DFT results

Formula & Space group & Case & Method & Result \\
\hline
Cu2 Pd1 Si1 Te4 & I$\bar{4}$2m, #121 & neutral copper-on-silicon antisite (Cu$_\text{Si}$), supercell size: 32 atoms & r²SCAN & near-Fermi-level density of states (DOS, window half-width ≈ 0.4 eV) 0.570 states/eV per atom \\
Mo1 Nb2 Se8 W1 & P3m1, #156 & - & HSE & near-Fermi-level density of states (DOS, window half-width ≈ 0.4 eV) 0.323 states/eV per atom \\
Fe2 Ni3 Pd1 Pt2 & P4mm, #99 & neutral nickel vacancy (V$_\text{Ni}$) (next to 4 Fe, 4 Ni and 4 Pt), supercell size: 32 atoms & GGA-PBEsol & near-Fermi-level density of states (DOS, window half-width ≈ 0.4 eV) 0.971 states/eV per atom; spin polarization ratio near the Fermi energy -54.56 %; total magnetization of the cell 35.87 μ_B; largest local spin magnetic moment μ$_{spin}$ 3.135 μ_B \\
Cu3 N1 Pd1 & Pm$\bar{3}$m, #221 & - & r2SCAN+SOC & near-Fermi-level density of states (DOS, window half-width ≈ 0.4 eV) 0.111 states/eV per atom \\
A15 Mo3Al & Pm-3n & - & HSE03 & near-Fermi-level density of states (DOS, window half-width ≈ 0.4 eV) 0.383 states/eV per atom \\
Nb7 Ti1 & I4/mmm, #139 & tantalum dopant on a niobium site (Ta$_\text{Nb}$) (site 2 of 3), site fraction 1/28 & HISS & near-Fermi-level density of states (DOS, window half-width ≈ 0.4 eV) 1.176 states/eV per atom \\
Ga1 Mg1 Ni1 Sr1 & R3m, #160 & zirconium dopant on a strontium site (Zr$_\text{Sr}$), site fraction 1/8 & HSE & near-Fermi-level density of states (DOS, window half-width ≈ 0.4 eV) 0.520 states/eV per atom \\
Mg2 Pt3 Si1 & R$\bar{3}$m, #166 & calcium dopant on a magnesium site (Ca$_\text{Mg}$), site fraction 1/8 & LAK & near-Fermi-level density of states (DOS, window half-width ≈ 0.4 eV) 0.260 states/eV per atom \\
C4 Cr1 Nb1 Ta2 & R3m, #160 & hafnium dopant on a niobium site (Hf$_\text{Nb}$), site fraction 1/4 & r2SCAN+rVV10 & near-Fermi-level density of states (DOS, window half-width ≈ 0.4 eV) 0.296 states/eV per atom; spin polarization ratio near the Fermi energy 2.32 %; total magnetization of the cell 9.115 μ_B; largest local spin magnetic moment μ$_{spin}$ 2.275 μ_B \\
C1 Mo1 W1 & P$\bar{3}$m1, #164 & neutral tungsten vacancy (V$_\text{W}$), supercell size: 24 atoms & HSE & near-Fermi-level density of states (DOS, window half-width ≈ 0.4 eV) 0.385 states/eV per atom \\
Au2 Hg2 Y2 Zn1 & Cm, #8 & - & r2SCAN+SOC & near-Fermi-level density of states (DOS, window half-width ≈ 0.4 eV) 0.489 states/eV per atom \\
LaPd3In2 & P63/mmc & - & HSE & near-Fermi-level density of states (DOS, window half-width ≈ 0.4 eV) 0.451 states/eV per atom \\